formula	symmetry	case	theory	remark	result	lab value
orthorhombic aluminium monoxide	Pnnm	-	DFT (r2SCAN)	-	G-modulus 45 GPa; modulus of elasticity 112 GPa	-
orthorhombic magnesium selenite	Pnma	-	r2SCAN+U, scaled to measurement	-	photoluminescence (PL) emission energy of divalent manganese from r2SCAN with a Hubbard U correction 1.81 eV	-
chalcopyrite BeSiAs2	-	-	HSE06+D3	-	calculated direct band gap 1.56 eV; calculated band gap with SOC 1.45 eV; ρ 4.28 g/cm3; E_hull (compound itself excluded from the hull) -117 meV/atom	-
FeCo3	Pm-3m	(111) surface	DFT (r2SCAN)	on (111), O next to Fe, H to Co	dissociative chemisorption energy of H2O with fragments on neighbouring sites at the r²SCAN level -0.72 eV	-
rhombohedral Hf5Sn2C3	R-3m	-	DFT (r2SCAN)	-	G-modulus 112 GPa; modulus of elasticity 273 GPa	-
rhombohedral Ni24Cu12C	R-3	spin polarisation off	DFT (r2SCAN)	-	cell volume per atom 10.6 Å³/atom	-
triclinic Ca3Fe3N5	P-1	-	DFT (r2SCAN)	-	crystal elongation from the Wulff construction 1.02; equilibrium morphology flatness 1.323; fraction of the Wulff shape covered by the predominant {hkl} family 18 %; area-averaged γ of the equilibrium crystal shape (ECS) 1.16 J m⁻²; ΔE_f (5 nm particle) -0.602 eV per atom	-
orthorhombic Ta4Mo3Ir	Pmmm	-	DFT (r2SCAN)	-	cell volume per atom 16.4 Å³/atom	-
Mo	Im-3m	-	DFT (LDA)	-	G-modulus 129 GPa; modulus of elasticity 338 GPa	shear modulus = 117 GPa (297 K), Young's modulus = 324 GPa (bcc)
orthorhombic Ni5GaAs2	Immm	-	DFT (r2SCAN)	-	ρ 8.45 g/cm3; E_hull (compound itself excluded from the hull) 42 meV/atom; cohesive energy 4.25 eV per atom; DOS(E_F) 0.68 per eV per atom	-
rhombohedral Ga7Te10	R32	temperature: 300	DFT (r2SCAN)	-	lattice thermal conductivity along [001] at 300 K obtained by solving the BTE with r2SCAN force constants 1.85 W/m-K	-
orthorhombic CsDyHgTe3	Cmcm	(100) surface plane, against: water	band alignment (HSE06, as a correction to r2SCAN+rVV10)	a learned potential puts a cut that couldn't be used 0.06 J/m² lower	HER driving force of conduction-band electrons at pH 7 from HSE06 1.18 eV; band-edge overpotential for oxygen evolution χ(O₂) at pH 7 (HSE06) -0.72 eV; limiting driving force for water splitting at pH 7 (HSE06) -0.72 eV	-
rhombohedral Ta6Al7	R-3m	-	DFT (r2SCAN)	-	transport spin polarization (negative if minority spins dominate) 0.00 %; lowest Drude plasma frequency in any crystal direction 3.20 eV; maximum plasma frequency over all directions 3.84 eV; resistivity–MFP product 14.1 10⁻¹⁶ Ω m²; best-axis ρλ product 12.9 10⁻¹⁶ Ω m²; ρλ along the worst axis 17.2 10⁻¹⁶ Ω m²	-
tetragonal AgIn8	I4/mmm	-	DFT-PBEsol	-	G-modulus 8 GPa; modulus of elasticity 24 GPa	-
tetragonal Ce2MgNi2	P4/mbm	-	r2SCAN+rVV10	-	G-modulus 28 GPa; modulus of elasticity 75 GPa	-
monoclinic Mg8Sn8Sb15Te	C2	-	HSEsol	-	cell volume per atom 33.9 Å³/atom	-